Calculations on TeSe2 (space group R-3m) with TPSS yield a calculated bandgap energy of 0.2 eV. With LDA, we obtain for neutral V<sub>Ru</sub> in RuNb<sub>5</sub> (space group P4/mmm) (24-atom supercell) a density of electronic states g(E) within roughly 0.4 eV on either side of the Fermi level of 1.002 states/eV per atom. With r2SCAN, we obtain for a (110) slab of CuSc<sub>3</sub>O (space group Cmcm) (12.5-Å-thick slab) a vacuum work function of 3.1 eV. Calculations on neutral Co<sub>Ge</sub> in Co<sub>3</sub>Ru<sub>3</sub>Ge<sub>2</sub>Si<sub>4</sub> (space group Amm2) (36-atom supercell, referenced to the pure elements) with N12 (remark: doubtful: it includes the strain energy of another functional's geometry) yield a defect formation enthalpy ΔH<sub>f</sub> of 0.3 eV. Calculations on a (100) slab of CuCo<sub>4</sub> (space group I4/m) (8.2-Å-thick slab) with HSE06 yield a vacuum work function of 3.9 eV. Calculations on neutral V<sub>Hf</sub> in Zr<sub>6</sub>HfSc (space group Amm2) (32-atom supercell, referenced to the pure elements) with r2SCAN yield a defect formation enthalpy ΔH<sub>f</sub> of 2.6 eV. With HSE06, we obtain for a (100) slab of AgPd<sub>8</sub>Fe<sub>2</sub> (space group C2/m) (19.8-Å-thick slab) (remark: doubtful: it includes the strain energy of another functional's geometry) a surface energy γ of 1.7 J m⁻². Calculations on N substituting for O (site 1 of 3) in B-V2O5 (space group C2/c) (3.33% N) with r2SCAN yield a total spin moment m<sub>s</sub> of the cell of 1 Bohr magnetons and a largest local spin magnetic moment μ<sub>spin</sub> of 0.689 Bohr magnetons.